{"compound": "smithsonite (ZnCO₃)", "system": "-1% biaxial strain in the (10-10) plane", "method": "PBE", "energy difference ΔE with respect to the unstrained lattice [meV per atom]": 1.379}
{"compound": "ScTaPtZn", "space_group": "P4mm", "method": "AM05+SOC", "DOS near EF (about ±0.2 eV) [states/eV per atom]": 0.715, "average vF [10⁵ m/s]": 3.551}